Calculated properties

Crystal  Space group  Functional  Result
Mg<sub>2</sub>NiAu  P4/mmm  r2SCAN  per-atom electron population of the occupied Ni(3d) states 9.1; normalized first moment of the occupied Ni 3d projected density of states about E<sub>F</sub> -1.41 eV; per-atom electron population of the occupied Au(5d) states 9.8; normalized first moment of the occupied Au 5d projected density of states about E<sub>F</sub> -5.41 eV
Tl<sub>2</sub>PbOsO<sub>6</sub>  R-3  r2SCAN  per-atom electron population of the occupied Tl(6s) states 1.7; occupied Tl 6s band centre relative to the VBM -3.52 eV; per-atom electron population of the occupied Tl(6p) states 0.6; occupied Tl 6p band centre relative to the VBM -3.74 eV; per-atom electron population of the occupied Pb(6s) states 1.8; occupied Pb 6s band centre relative to the VBM -6.02 eV
C4H17N8O4PS2  P-1  r2SCAN+rVV10  per-atom electron population of the occupied C(2p) states 1.8; occupied C 2p band centre relative to the VBM -6.46 eV; per-atom electron population of the occupied H(1s) states 0.5; occupied H 1s band centre relative to the VBM -7.70 eV; per-atom electron population of the occupied P(3p) states 1.5; occupied P 3p band centre relative to the VBM -5.42 eV
Ca<sub>2</sub>RhPd<sub>3</sub>Sn<sub>4</sub>  P-4m2  r2SCAN  per-atom electron population of the occupied Rh(4d) states 8.5; normalized first moment of the occupied Rh 4d projected density of states about E<sub>F</sub> -2.41 eV; per-atom electron population of the occupied Pd(4d) states 9.4; normalized first moment of the occupied Pd 4d projected density of states about E<sub>F</sub> -3.48 eV; per-atom electron population of the occupied Sn(5s) states 1.5; normalized first moment of the occupied Sn 5s projected density of states about E<sub>F</sub> -7.72 eV
Co<sub>3</sub>CrSe<sub>4</sub>  P-43m  r2SCAN  per-atom electron population of the occupied Co(3d) states 7.6; occupied Co 3d band centre relative to the VBM -2.57 eV; per-atom electron population of the occupied Cr(3d) states 5.1; occupied Cr 3d band centre relative to the VBM -2.22 eV; per-atom electron population of the occupied Se(4p) states 4.6; occupied Se 4p band centre relative to the VBM -3.76 eV
La2ZnSi3  P-6m2  r2SCAN  per-atom electron population of the occupied Si(3p) states 3.0; normalized first moment of the occupied Si 3p projected density of states about E<sub>F</sub> -3.15 eV
BaCuSb<sub>2</sub>Te<sub>4</sub>  Cmcm  r2SCAN+rVV10  per-atom electron population of the occupied Ba(5p) states 6.0; normalized first moment of the occupied Ba 5p projected density of states about E<sub>F</sub> -14.39 eV; per-atom electron population of the occupied Cu(3d) states 9.8; normalized first moment of the occupied Cu 3d projected density of states about E<sub>F</sub> -2.87 eV; per-atom electron population of the occupied Sb(5s) states 1.9; normalized first moment of the occupied Sb 5s projected density of states about E<sub>F</sub> -9.37 eV
lithium uranate (Li<sub>2</sub>UO<sub>4</sub>)  Pnma  r2SCAN  per-atom electron population of the occupied U(6d) states 1.7; occupied U 6d band centre relative to the VBM -3.22 eV; per-atom electron population of the occupied U(5f) states 2.5; occupied U 5f band centre relative to the VBM -1.76 eV; per-atom electron population of the occupied O(2p) states 4.7; occupied O 2p band centre relative to the VBM -2.06 eV
WPd<sub>5</sub>Pt<sub>6</sub>  Immm  r2SCAN  per-atom electron population of the occupied W(5d) states 4.6; normalized first moment of the occupied W 5d projected density of states about E<sub>F</sub> -3.86 eV; per-atom electron population of the occupied Pd(4d) states 9.2; normalized first moment of the occupied Pd 4d projected density of states about E<sub>F</sub> -2.86 eV; per-atom electron population of the occupied Pt(5d) states 8.9; normalized first moment of the occupied Pt 5d projected density of states about E<sub>F</sub> -3.43 eV
AuBe5-type UNi<sub>5</sub>  -  r2SCAN  per-atom electron population of the occupied U(6d) states 3.8; normalized first moment of the occupied U 6d projected density of states about E<sub>F</sub> -3.41 eV; per-atom electron population of the occupied U(5f) states 2.8; normalized first moment of the occupied U 5f projected density of states about E<sub>F</sub> -1.60 eV; per-atom electron population of the occupied Ni(3d) states 8.8; normalized first moment of the occupied Ni 3d projected density of states about E<sub>F</sub> -2.19 eV
BaLu<sub>2</sub>Si<sub>3</sub>O<sub>10</sub>  P2<sub>1</sub>/m  r2SCAN  per-atom electron population of the occupied Si(3p) states 0.9; occupied Si 3p band centre relative to the VBM -4.12 eV; per-atom electron population of the occupied O(2p) states 5.1; occupied O 2p band centre relative to the VBM -2.41 eV
Ba<sub>2</sub>PdBi<sub>6</sub>  P-3m1  r2SCAN+rVV10  per-atom electron population of the occupied Bi(6p) states 3.5; normalized first moment of the occupied Bi 6p projected density of states about E<sub>F</sub> -2.58 eV
CaYPd5Ge2  P4/mmm  r2SCAN  per-atom electron population of the occupied Y(4d) states 1.8; normalized first moment of the occupied Y 4d projected density of states about E<sub>F</sub> -2.80 eV; per-atom electron population of the occupied Pd(4d) states 9.4; normalized first moment of the occupied Pd 4d projected density of states about E<sub>F</sub> -3.01 eV; per-atom electron population of the occupied Ge(4s) states 1.3; normalized first moment of the occupied Ge 4s projected density of states about E<sub>F</sub> -9.50 eV
CuAs<sub>7</sub>PS<sub>7</sub>Cl  P2<sub>1</sub>/c  r2SCAN+rVV10  per-atom electron population of the occupied Cu(3d) states 9.7; occupied Cu 3d band centre relative to the VBM -1.41 eV; per-atom electron population of the occupied As(4s) states 1.8; occupied As 4s band centre relative to the VBM -9.85 eV; per-atom electron population of the occupied As(4p) states 3.0; per-atom electron population of the occupied P(3p) states 3.1
MnFeO(BO<sub>3</sub>)  Pnma  r2SCAN+U  per-atom electron population of the occupied O(2p) states 5.1; occupied O 2p band centre relative to the VBM -4.71 eV
CsNdO<sub>2</sub>  P6<sub>3</sub>/mmc  r2SCAN  per-atom electron population of the occupied Cs(5p) states 5.9; occupied Cs 5p band centre relative to the VBM -7.75 eV; per-atom electron population of the occupied Nd(5d) states 1.3; occupied Nd 5d band centre relative to the VBM -1.40 eV; per-atom electron population of the occupied O(2p) states 5.0; occupied O 2p band centre relative to the VBM -0.88 eV
ScMgZn  P6<sub>3</sub>/mmc  r2SCAN  per-atom electron population of the occupied Sc(3d) states 2.3; normalized first moment of the occupied Sc 3d projected density of states about E<sub>F</sub> -1.32 eV; per-atom electron population of the occupied Zn(3d) states 9.9; normalized first moment of the occupied Zn 3d projected density of states about E<sub>F</sub> -7.25 eV
La<sub>2</sub>Pd<sub>6</sub>Cu  C2/m  r2SCAN  per-atom electron population of the occupied La(5d) states 2.0; normalized first moment of the occupied La 5d projected density of states about E<sub>F</sub> -2.79 eV; per-atom electron population of the occupied La(4f) states 0.2; normalized first moment of the occupied La 4f projected density of states about E<sub>F</sub> -2.31 eV; per-atom electron population of the occupied Pd(4d) states 9.3; normalized first moment of the occupied Pd 4d projected density of states about E<sub>F</sub> -2.77 eV
PbMnF<sub>4</sub>  C2/c  r2SCAN+U  per-atom electron population of the occupied F(2p) states 5.7; occupied F 2p band centre relative to the VBM -4.23 eV
La<sub>5</sub>P<sub>4</sub>O  I4  r2SCAN+rVV10  per-atom electron population of the occupied O(2p) states 4.8; normalized first moment of the occupied O 2p projected density of states about E<sub>F</sub> -4.20 eV
C5H9BCl3CuNO3  Cc  r2SCAN+rVV10  per-atom electron population of the occupied Cl(3p) states 5.6; occupied Cl 3p band centre relative to the VBM -1.87 eV
Sr<sub>2</sub>Au<sub>5</sub>Sb<sub>3</sub>  Ibam  r2SCAN+rVV10  per-atom electron population of the occupied Au(5d) states 9.7; normalized first moment of the occupied Au 5d projected density of states about E<sub>F</sub> -4.82 eV; per-atom electron population of the occupied Sb(5s) states 1.8; normalized first moment of the occupied Sb 5s projected density of states about E<sub>F</sub> -9.84 eV; per-atom electron population of the occupied Sb(5p) states 3.9; normalized first moment of the occupied Sb 5p projected density of states about E<sub>F</sub> -3.63 eV
LaYPd<sub>4</sub>Sn<sub>2</sub>  R-3m  r2SCAN  per-atom electron population of the occupied La(5d) states 2.0; normalized first moment of the occupied La 5d projected density of states about E<sub>F</sub> -2.46 eV; per-atom electron population of the occupied La(4f) states 0.2; normalized first moment of the occupied La 4f projected density of states about E<sub>F</sub> -2.19 eV; per-atom electron population of the occupied Y(4d) states 2.0; normalized first moment of the occupied Y 4d projected density of states about E<sub>F</sub> -2.83 eV
La3Ga2Si  Pnma  r2SCAN  per-atom electron population of the occupied La(5d) states 2.1; normalized first moment of the occupied La 5d projected density of states about E<sub>F</sub> -1.54 eV; per-atom electron population of the occupied La(4f) states 0.1; normalized first moment of the occupied La 4f projected density of states about E<sub>F</sub> -1.24 eV; per-atom electron population of the occupied Ga(4s) states 1.2; normalized first moment of the occupied Ga 4s projected density of states about E<sub>F</sub> -5.86 eV